Simulation summary

r²SCAN+rVV10//rev-vdW-DF2 gives the reaction SiHCl3* → SiCl3* + H* on Ni(111) (remark: the same calculation in rev-vdW-DF2 missed its lab check; the path may rise further; it probably has a faster way to split; only an estimate, as no saddle converged; further bonds break past the saddle) an intrinsic activation energy of the surface step, from the adsorbed reactant of 0.31 eV and an ETS − E(gas-phase reactant) of -0.24 eV.
optB88-vdW//rev-vdW-DF2 gives the reaction Ti(CH3CH(CH3)OH)(CH3CH(CH3)O)(NH)* → Ti(CH3CH(CH3)O)(NH)* + CH3CH(CH3)OH* on N/Ti-terminated TiN(100) (remark: the same calculation in rev-vdW-DF2 missed its lab check) an intrinsic activation energy of the surface step, from the adsorbed reactant of 0.27 eV.
rev-vdW-DF2 predicts that the reaction CH3NH2* → CH3* + NH2* on W(110) (remark: this method missed its lab check; only an estimate, as no saddle converged) has an intrinsic activation energy of the surface step, from the adsorbed reactant of 1.13 eV and an ETS − E(gas-phase reactant) of -0.26 eV.
RPBE//rev-vdW-DF2 predicts that the reaction SiF* → F* + Si* on Ni-terminated δ-Ni2Si(100) (axes b < a < c) has an intrinsic activation energy of the surface step, from the adsorbed reactant of 1.34 eV.
optB88-vdW//rev-vdW-DF2 predicts that the reaction cyclo[CH(SiCl)CHCHCHCH]* → (Cp)* + SiCl* on Si-terminated ZrSi2(021) (axes c < a < b) (remark: the same calculation in rev-vdW-DF2 missed its lab check) has an intrinsic activation energy of the surface step, from the adsorbed reactant of 0.25 eV.
RPBE//rev-vdW-DF2 gives the reaction Ir(CH₂CHCH₂)(CO)* → Ir(CH₂CHCH₂)* + CO* on Si-terminated IrSi(011) (axes b < a < c) (remark: the barrier may be too low, as DFT didn't follow the whole path) an intrinsic activation energy of the surface step, from the adsorbed reactant of 0.56 eV.
r²SCAN+rVV10//rev-vdW-DF2 predicts that the reaction HCOOH* → HCOO* + H* on Rh(211) (remark: the same calculation in rev-vdW-DF2 missed its lab check; the slab's lower magnetic state isn't used) has an intrinsic activation energy of the surface step, from the adsorbed reactant of 0.32 eV and an ETS − E(gas-phase reactant) of -0.87 eV.
r²SCAN+rVV10//rev-vdW-DF2 gives NH₃* → NH₂* + H* on the Si-terminated tetragonal MoSi₂(112) surface (remark: the same calculation in rev-vdW-DF2 missed its lab check) an intrinsic activation energy of the surface step, from the adsorbed reactant of 0.93 eV and an ETS − E(gas-phase reactant) of -0.16 eV.